{"formula": "beta-SiC", "case": "Cu-for-Si substitution (Cu_Si), 3C polytype, charge -1, spin 1, about C3v symmetry, nucleus: Si with 4 C at 1.84 to 1.90 Å, 3.13 Å from the atom with the most spin, mean of 3 alike", "xc": "DD-PBE0 on HSE06 geometries", "remark": "the isotropic part lacks core polarization", "²⁹Si isotropic hf coupling (Axx + Ayy + Azz)/3 [MHz]": 8.50, "²⁹Si anisotropic hyperfine parameter b (with A∥ = a + 2b) [MHz]": 0.19}